We ran r2SCAN+U on Na2PbUBr8 (space group P2/m, No. 10) and found that its electron band mass is 13.00 m₀.

When SrGaSbO (space group P63mc) is calculated with r²SCAN, the electron band mass is 0.28 m₀.

We ran r²SCAN on CsMnRu2O8 (space group P-1) and found that its electron band mass is 5.00 m₀.

When Cs2ZnMnF6 (space group Fm-3m, No. 225) is calculated with r2SCAN+U, the electron band mass is 0.47 m₀.

When Cs2InBr5 (space group I4mm, No. 107) is calculated with r2SCAN+rVV10, the electron band mass is 0.51 m₀.

When Sr3LaMn2W2O12 (space group P1, No. 1) is calculated with r2SCAN+U, the electron band mass is 3.20 m₀.

We ran r2SCAN+rVV10 on CsRbCa2Sb2 (space group P4mm, No. 99) and found that its electron band mass is 0.72 m₀.

When Sr3Mn2O8 (space group R-3m, No. 166) is calculated with r2SCAN+U, the electron band mass is 3.70 m₀.